DFT results

When orthorhombic CdAl2S2O2 (space group Imma, no. 74) is calculated with DFT-PBEsol (remark: doubtful: the cell and its end members may not have kept one structure), the energy relative to the composition-weighted average of CdAl2O4 and CdAl2S4 in their Fd-3m forms is 189.3 meV atom⁻¹.